Simulation summary

At the rSCAN level, a neutral P monovacancy in ordered AlAs₀.₅P₀.₅ (P4̄m2, no. 115) (calculated in a cell of 32 atoms) shows a total spin moment ms of the cell of 1 μ_B and a largest atomic spin magnetic moment of 0.051 μ_B.